DFT results

compound  functional  remark  E$_{dim}$ per dimer (negative = bound) [eV]
gaseous AlF2(C2H5)  ωB97M-V//r²SCAN+rVV10  only r2SCAN+rVV10 has a lab check's verdict  -2.04